Computed values

compound & space group & theory & remark & result \\
\hline
B$_3$P$_3$N$_8$ & No. 174 & PBE & - & magnetic moment per atom 0.0 μB/atom \\
BeMgF$_4$ & No. 82 & PBE & - & V/N 20 A^3/atom \\
Sc$_2$CF$_2$ & No. 164 & HSE06 & - & calculated band gap 1.9 eV \\
K2NaMnF6 & P4/mnc & r²SCAN+U & the magnetic order is undecided & magnetic moment per atom 0.4 μB/atom \\